Computed values

Crystal & Space group & Method & Result \\
\hline
Cs$_2$ReCl$_5$F & I4mm & r2SCAN+rVV10 & number of electrons in occupied 5p states per Cs atom 6.0; barycentre of the filled part of the Cs 5p band referenced to the valence band edge E$_v$ -7.14 eV; number of electrons in occupied 5d states per Re atom 4.8; barycentre of the filled part of the Re 5d band referenced to the valence band edge E$_v$ -3.08 eV; number of electrons in occupied 3p states per Cl atom 5.5; barycentre of the filled part of the Cl 3p band referenced to the valence band edge E$_v$ -2.86 eV \\
Fe$_2$CrO$_5$ & Cmcm & r2SCAN+U & number of electrons in occupied 3d states per Fe atom 5.6; barycentre of the filled part of the Fe 3d band referenced to the valence band edge E$_v$ -5.69 eV; number of electrons in occupied 3d states per Cr atom 3.9; barycentre of the filled part of the Cr 3d band referenced to the valence band edge E$_v$ -3.16 eV; number of electrons in occupied 2p states per O atom 5.1; barycentre of the filled part of the O 2p band referenced to the valence band edge E$_v$ -3.20 eV \\
VCo$_6$Ga$_5$ & Cmmm & r2SCAN & number of electrons in occupied 3d states per V atom 3.9; centroid of the occupied V 3d PDOS (E$_F$ = 0) -2.75 eV; number of electrons in occupied 3d states per Co atom 7.9; centroid of the occupied Co 3d PDOS (E$_F$ = 0) -2.23 eV; number of electrons in occupied 4s states per Ga atom 1.1; centroid of the occupied Ga 4s PDOS (E$_F$ = 0) -7.94 eV \\
CsCuAsO$_4$ & C2/m & r2SCAN+U & number of electrons in occupied 4p states per As atom 1.2; barycentre of the filled part of the As 4p band referenced to the valence band edge E$_v$ -4.59 eV; number of electrons in occupied 2p states per O atom 5.1; barycentre of the filled part of the O 2p band referenced to the valence band edge E$_v$ -2.43 eV \\
Bi2IrSc5 & Pnma, No. 62 & r2SCAN & number of electrons in occupied 3d states per Sc atom 1.8; centroid of the occupied Sc 3d PDOS (E$_F$ = 0) -1.89 eV; number of electrons in occupied 5d states per Ir atom 8.0; centroid of the occupied Ir 5d PDOS (E$_F$ = 0) -3.04 eV; number of electrons in occupied 6s states per Bi atom 1.7; centroid of the occupied Bi 6s PDOS (E$_F$ = 0) -11.57 eV \\
TiCuSn4 & P4/mcc & r2SCAN & number of electrons in occupied 5p states per Sn atom 2.6; centroid of the occupied Sn 5p PDOS (E$_F$ = 0) -3.26 eV \\
C$_{15}$H$_6$F$_3$NO$_6$S & P$\bar{1}$ & r2SCAN+rVV10 & number of electrons in occupied 2p states per N atom 3.5; barycentre of the filled part of the N 2p band referenced to the valence band edge E$_v$ -3.11 eV; number of electrons in occupied 3p states per S atom 1.4; barycentre of the filled part of the S 3p band referenced to the valence band edge E$_v$ -7.73 eV; number of electrons in occupied 2p states per F atom 5.0; barycentre of the filled part of the F 2p band referenced to the valence band edge E$_v$ -6.90 eV \\
Sr$_2$RhN$_2$ & I4/mmm & r2SCAN & number of electrons in occupied 4d states per Rh atom 7.7; centroid of the occupied Rh 4d PDOS (E$_F$ = 0) -3.00 eV; number of electrons in occupied 2p states per N atom 4.4; centroid of the occupied N 2p PDOS (E$_F$ = 0) -3.00 eV \\
NbCrCo & Imma & r2SCAN & number of electrons in occupied 4d states per Nb atom 4.3; centroid of the occupied Nb 4d PDOS (E$_F$ = 0) -2.29 eV; number of electrons in occupied 3d states per Cr atom 5.2; centroid of the occupied Cr 3d PDOS (E$_F$ = 0) -2.15 eV; number of electrons in occupied 3d states per Co atom 7.7; centroid of the occupied Co 3d PDOS (E$_F$ = 0) -2.51 eV \\
C$_{18}$H$_8$CuF$_4$N$_2$O$_4$ & P$\bar{1}$ & r2SCAN+rVV10 & number of electrons in occupied 2p states per C atom 2.5; barycentre of the filled part of the C 2p band referenced to the valence band edge E$_v$ -5.67 eV; number of electrons in occupied 2p states per O atom 4.7; barycentre of the filled part of the O 2p band referenced to the valence band edge E$_v$ -3.57 eV; number of electrons in occupied 2p states per F atom 5.2; barycentre of the filled part of the F 2p band referenced to the valence band edge E$_v$ -6.74 eV \\
CaFeIrP$_2$ & I$\bar{4}$m2 & r2SCAN & number of electrons in occupied 3d states per Fe atom 7.0; centroid of the occupied Fe 3d PDOS (E$_F$ = 0) -2.41 eV; number of electrons in occupied 5d states per Ir atom 8.1; centroid of the occupied Ir 5d PDOS (E$_F$ = 0) -3.94 eV; number of electrons in occupied 3p states per P atom 3.8; centroid of the occupied P 3p PDOS (E$_F$ = 0) -5.19 eV \\
CuTa$_2$O$_6$ & Pmmm & r2SCAN+U & number of electrons in occupied 3d states per Cu atom 9.2; barycentre of the filled part of the Cu 3d band referenced to the valence band edge E$_v$ -3.40 eV; number of electrons in occupied 5d states per Ta atom 2.3; barycentre of the filled part of the Ta 5d band referenced to the valence band edge E$_v$ -4.01 eV; number of electrons in occupied 2p states per O atom 4.9; barycentre of the filled part of the O 2p band referenced to the valence band edge E$_v$ -2.72 eV \\
Gd$_2$ZnO$_4$ & C2/m & r2SCAN & number of electrons in occupied 5d states per Gd atom 1.2; barycentre of the filled part of the Gd 5d band referenced to the valence band edge E$_v$ -2.42 eV; number of electrons in occupied 4f states per Gd atom 7.1; barycentre of the filled part of the Gd 4f band referenced to the valence band edge E$_v$ -2.07 eV; number of electrons in occupied 3d states per Zn atom 9.9; barycentre of the filled part of the Zn 3d band referenced to the valence band edge E$_v$ -5.09 eV \\
SrAg$_5$In$_2$ & Immm & r2SCAN & number of electrons in occupied 4d states per Ag atom 9.8; centroid of the occupied Ag 4d PDOS (E$_F$ = 0) -4.91 eV; number of electrons in occupied 5s states per In atom 1.5; centroid of the occupied In 5s PDOS (E$_F$ = 0) -5.50 eV; number of electrons in occupied 5p states per In atom 2.6; centroid of the occupied In 5p PDOS (E$_F$ = 0) -2.35 eV \\
Cu2Si2Tb & I4/mmm, No. 139 & r2SCAN & number of electrons in occupied 5d states per Tb atom 2.4; centroid of the occupied Tb 5d PDOS (E$_F$ = 0) -3.01 eV; number of electrons in occupied 3d states per Cu atom 9.7; centroid of the occupied Cu 3d PDOS (E$_F$ = 0) -3.89 eV; number of electrons in occupied 3p states per Si atom 3.2; centroid of the occupied Si 3p PDOS (E$_F$ = 0) -3.68 eV \\
Hf$_6$PdC$_4$ & Cmcm & r2SCAN & number of electrons in occupied 5d states per Hf atom 2.8; number of electrons in occupied 4d states per Pd atom 9.1; centroid of the occupied Pd 4d PDOS (E$_F$ = 0) -4.09 eV; number of electrons in occupied 2p states per C atom 3.4; centroid of the occupied C 2p PDOS (E$_F$ = 0) -3.10 eV \\